First-principles data

bixbyite In2O3 [Ia-3], Cu on In's site, S6-symmetric In site, charge +2, no free-carrier scattering, 1e20 defects/cm³
functional: PBEsol (partly with r2SCAN force constants) + T-matrix and Boltzmann transport
remark: the same calculation in r2SCAN missed its lab check on dopants that give free carriers; the defect's scattering is probably a little low; sensitive to a small gap between the defect's levels
mean phonon-defect scattering rate from the force-constant change alone (0.5 THz): 0.067 ns⁻¹
mean phonon-defect scattering rate from the force-constant change alone (1 THz): 0.83 ns⁻¹
mean phonon-defect scattering rate from the force-constant change alone (1.5 THz): 3.1 ns⁻¹
mean phonon-defect scattering rate from the force-constant change alone (2 THz): 7.9 ns⁻¹
mean phonon-defect scattering rate from the force-constant change alone (3 THz): 42 ns⁻¹
mean phonon-defect scattering rate from the force-constant change alone (4 THz): 63 ns⁻¹

vacancy of Mo in free-standing monolayer MoS2 (2H) under 2% biaxial compression
functional: HSE06
remark: the spin is unsure; such sites, shapes and spins missed their lab check
net spin moment (charge +1): 1 μB

Al(C2H5)Cl2* → AlCl2* + C2H5* on Al-terminated Al3Ta(110)
functional: r2SCAN+rVV10//rev-vdW-DF2
remark: this method puts whole depositions too far uphill
reaction energy (each species adsorbed separately): 0.70 eV

monoclinic gallium(III) oxide, N-for-O substitution, O site, CN = 3 (Ga), d_avg = 1.87 Å, M = 1 μB (q = 0), 0 μB (q = -1), metastable at q = -1
functional: DD-r2SCAN + one-dimensional multiphonon theory with HSE06 coupling
remark: other routes probably dominate; such values missed their lab check badly, and real capture can be far faster
direct multiphonon capture cross-section at 300 K (electron capture at charge 0): 1.8e-18 cm²

reaction MoO2F2(g) + CH3OH(g) → Mo(s) + CO2(g) + H2O(g) + 2 HF(g)
functional: rev-vdW-DF2
remark: this method missed its lab check, putting depositions too far uphill
electronic reaction energy: 1.24 eV
reaction free energy with each gas at 1 bar (200 °C): 0.02 eV
reaction free energy with each gas at 1 bar (300 °C): -0.22 eV
reaction free energy with each gas at 1 bar (400 °C): -0.46 eV

zinc-blende InP [F-43m], Li on In's site, net spin 1 μB at charge -1 and 0 μB at charge -2
functional: HISS
remark: this method missed its lab check
transition level above valence band (-1/-2): 0.53 eV
transition level below conduction band (-1/-2): 1.20 eV

interstitial O near the interface of SiO2 on Si3N4, 0.5 Å into the amorphous Si3N4 from interface 1, bonded to 2 Si at charge +1, bonded to 2 Si at charge -2
functional: r2SCAN
remark: one site in one model; the defect moves or rebonds away from this site; its depth differs with its charge; the same calculation in HSE06 missed its lab check
transition level above valence band of amorphous Si3N4 (-1/-2): 1.27 eV

gas-phase dissociation nBuSH → nPr + CH2SH, parent molecule: 1-butanethiol
functional: ωB97M-V//ωB97X-D3(BJ)
remark: not checked against measurements
bond dissociation energy at 0 K: 3.49 eV

CH3F adsorbed on bare Ge(100), with buckled dimers (p(2×2)), coverage 0.78 per nm², intact
functional: rev-vdW-DF2//r2SCAN+rVV10
remark: the same calculation in r2SCAN+rVV10 missed its lab check
adsorption energy (negative if bound): -0.31 eV

amorphous mixed oxide of indium, gallium and zinc in the atomic proportions 2:3:1, O atom (bonded to 1 In, 1 Ga and 1 Zn; 2.60 Å from the defect) at interstitial H (charge +1; as a hydroxyl; nearest metals Ga at 2.4 Å, Ga at 2.5 Å, Ga at 2.8 Å, Ga at 2.8 Å and In at 3.2 Å)
functional: LAK on r2SCAN geometries
remark: such values missed their lab check; a learned potential made the glass
quadrupole coupling C_Q of ¹⁷O: 4.10 MHz

Rh2Si(111) slab [Pnma, No. 62], outer planes as cut: Rh/Si/Si/Rh at depths of 0.0/0.6/0.8/0.9 Å, axes: 5.5 × 3.9 × 7.4 Å
functional: rev-vdW-DF2
remark: not checked against measurements
surface energy (at mid-range chemical potentials): 2.20 J/m²
surface energy (Si-poor limit): 2.34 J/m²
surface energy (Si-rich limit): 2.06 J/m²

nickel disilicide (NiSi2) [Fm-3m, No. 225], isolated 1.14 nm thick (110) slab, at 300 K, for charge transport in the [1-10] direction in a slab of 6 atomic planes
functional: RPBE on rescaled r2SCAN geometries
remark: not checked against measurements
ballistic conductance per width (Fermi level shifted by -0.2 eV): 6.10 G₀/nm
ballistic conductance per width (Fermi level shifted by -0.1 eV): 5.77 G₀/nm
ballistic conductance per width (Fermi level shifted by +0.1 eV): 5.55 G₀/nm
ballistic conductance per width (Fermi level shifted by +0.2 eV): 6.29 G₀/nm

SiN:H (amorphous, H content 20 at.%, model Si44N62H26), reaction Si-H + CH3OH → Si-OCH3 + H2 of one molecule with one Si-H bond, at one Si–H bond of length 1.48 Å chosen for a low saddle-point energy, with nearest neighbours 1 H and 3 N for the attacked atom and 1 Si for the leaving atom
functional: transition-state theory on r2SCAN+rVV10
remark: not checked against measurements; the glass is a bond-switching model; no tunnelling or back reaction
log10 of the prefactor in s⁻¹ (including the zero-point term, 900 °C): 12.0

amorphous mixed oxide of indium, gallium and zinc in the atomic proportions 1:2:1, O atom (neighbours Ga at 1.80 Å (which has 4 O), Ga at 1.87 Å (4 O), Ga at 1.91 Å (5 O)), melt-quench model no. 1, without defects
functional: r2SCAN ΔSCF
remark: not checked against measurements; a learned potential made the glass
core-level O 1s binding-energy shift (relative to its element's mean in the defect-free film): 0.93 eV

surface reaction Ru(CH3NC(CH2)NCH3)_ads → Ru_ads + CH3NC(CH2)NCH3_ads on Ru(10-11)
functional: harmonic transition-state theory on rev-vdW-DF2
remark: this method missed its lab check on barriers
log10 of the forward rate constant in s⁻¹ (200 °C): 5.3
log10 of the forward rate constant in s⁻¹ (300 °C): 6.7
log10 of the forward rate constant in s⁻¹ (400 °C): 7.6
log10 of the backward rate constant in s⁻¹ (300 °C, per site at unit coverages): 5.1

amorphous In-Ga-Zn oxide (In:Ga:Zn = 2:1:1), Ga atom (neighbours O at 1.85, 1.89, 1.92, 1.95 and 2.28 Å; nearest metal Zn at 3.05 Å), defect-free, quenched sample 4
functional: r2SCAN
remark: not checked against measurements; a learned potential made the glass
initial-state Ga 1s binding-energy shift (relative to its element's mean in the defect-free film): 0.23 eV